[DFT (PBEsol)] Ru substitution for Al at the (112)[1-10] symmetric tilt GB in CuAl2 (θ phase), one solute atom per 0.83 nm² (remark: not checked against measurements; a lower, rearranged form isn't counted): minimum segregation energy over all sites, relative to a substitutional site in bulk CuAl2 (negative if bound) = -1.12 eV